Calculated properties

We ran DFT-PBEsol on tetragonal Mn3Zn in I4/mmm and found that its ΔE_f is 0.10 eV atom⁻¹.

When orthorhombic Hf3VN4 in Imm2 is calculated with PET-OMat-S (machine-learned potential), the ΔE_f is -1.53 eV atom⁻¹.

We ran PBE+D3(BJ) on rhombohedral Ga7CCl12 in R-3 (remark: doubtful: it includes the strain energy of another functional's geometry) and found that its ΔE_f is -0.77 eV atom⁻¹.

We ran DFT-PBEsol on a sheet of AlBSb2 and found that its ΔE_f is 0.83 eV atom⁻¹.

We ran DFT-PBEsol on Be2ZnCd3Se6 in P1 and found that its ΔE_f is -0.63 eV atom⁻¹.

We ran DFT (LDA) on monoclinic PdNi3Si4 in Pm (remark: doubtful: it includes the strain energy of another functional's geometry) and found that its ΔE_f is -0.58 eV atom⁻¹.

We ran LDA+SOC on MgHgI4 in P-4m2 (remark: doubtful: it includes the strain energy of another functional's geometry) and found that its ΔE_f is -0.95 eV atom⁻¹.

We ran DFT-PBE on tetragonal AuAlTe2 in I4/mcm and found that its ΔE_f is 0.04 eV atom⁻¹.

When tetragonal ZrSe2 in P4_2/nmc is calculated with MACE-MPA-0 (machine-learned potential) (remark: doubtful: it includes the strain energy of another functional's geometry), the ΔE_f is -1.05 eV atom⁻¹.

We ran DFT-PBE on hexagonal Tm2Co7B3 in P6/mmm and found that its ΔE_f is -0.43 eV atom⁻¹.

When Sr2BiTaO6 in Amm2 is calculated with DFT-PBEsol, the ΔE_f is -2.46 eV atom⁻¹.

We ran rSCAN on RuNbO4 in Cmmm (remark: doubtful: it includes the strain energy of another functional's geometry) and found that its ΔE_f is -1.97 eV atom⁻¹.

When trigonal In4TeSeS2 in P3m1 is calculated with r²SCAN+D3(BJ) (remark: doubtful: it includes the strain energy of another functional's geometry), the ΔE_f is -0.63 eV atom⁻¹.

We ran SevenNet-l3i5 (machine-learned potential) on monoclinic ordered Ga0.75Al0.25Sb in Pc and found that its ΔE_f is -0.14 eV atom⁻¹.

When a two-dimensional crystal of TiSSe is calculated with DFT-PBE, the ΔE_f is -1.27 eV atom⁻¹.

We ran DFT-PBEsol on hexagonal Co3NiCu3Hg in P-6m2 and found that its ΔE_f is 0.23 eV atom⁻¹.